DFT results

SmGeSb [No. 63] was studied in r2SCAN (remark: 4f moments left out), where its magnetic moment equals 0.00 Bohr magnetons per atom.

Nb5W2Re2Sn [No. 166] was studied in r2SCAN, where its magnetic moment equals 0.00 Bohr magnetons per atom.

cadmium gallium oxide spinel was studied in r2SCAN+rVV10, where its volume per atom equals 11.3 Å³ per atom.

Within PBEsol+U+V (U and V by linear response), LaCuO3 [No. 167] (element: Cu) is found to have a maximum atomic moment m_max within PBEsol+U+V of 0.79 Bohr magnetons.